Calculated properties

| crystal | symmetry | functional | absorption cross section per unit volume of a small sphere in water from 400 to 700 nm [μm²/μm³] | absorption cross section per unit volume of a small sphere in water from 700 to 1350 nm [μm²/μm³] |
|---|---|---|---|---|
| BaAg2In intermetallic | R-3m, #166 | r2SCAN | 36 | 5.6 |
| Mg6PdIn intermetallic | P4/mmm, #123 | r2SCAN | 11 | 2.4 |
| yttrium magnesium indium nitride (Y2MgInN) | P4/mmm, #123 | r2SCAN | 13 | 5.7 |
| La2PtGa3 intermetallic | Fmmm, #69 | r2SCAN | 21 | 7.3 |
| ScCu2Zn10 intermetallic | Fmmm, #69 | r2SCAN | 12 | 4.0 |
| SrPdAgSn2 intermetallic | I-4m2, #119 | r2SCAN | 24 | 8.9 |
| Ti3Ni2Rh intermetallic | P2/m, #10 | r2SCAN | 11 | 5.4 |
| cobalt tin boride (Co3SnB) | Pm-3m, #221 | r2SCAN | 20 | 5.4 |
| ScVFe2 intermetallic | P4/mmm, #123 | r2SCAN | 15 | 5.3 |
| HfTa5Mn4 intermetallic | P4/mmm, #123 | r2SCAN | 8.0 | 3.5 |
| ordered CuSe0.5S0.5 | P-4m2, #115 | r2SCAN | 61 | 3.2 |
| strontium iridium gallium germanide (SrIr2GaGe) | P4/nmm, #129 | r2SCAN | 17 | 5.5 |
| TiNb2Zn intermetallic | P4/mmm, #123 | r2SCAN | 11 | 4.2 |
| HgGeSe | P21/m, #11 | r2SCAN+rVV10 | 10 | 4.1 |
| UNpNiOs intermetallic | F-43m, #216 | r2SCAN | 7.1 | 1.9 |
| LaPd5Sn2 | Immm | r2SCAN | 21 | 5.5 |